Calculated properties

HSE06 on r2SCAN+rVV10 geometries run on a 4-layer stack of GaSe in AbbA BccB CaaC BccB stacking, sites lettered from the bottom, anions in capitals (remark: not checked against measurements) finished: VB maximum at 0.08 of the Γ-to-M segment (upper vacuum level set to zero) = -5.725 eV, layer 1 contribution to the VBM (layers counted from the bottom) = 13 %, layer 2 contribution to the VBM (layers counted from the bottom) = 36 %, layer 3 contribution to the VBM (layers counted from the bottom) = 37 %, layer 4 contribution to the VBM (layers counted from the bottom) = 14 %, E_CBM at Γ w.r.t. the vacuum above the top surface = -3.603 eV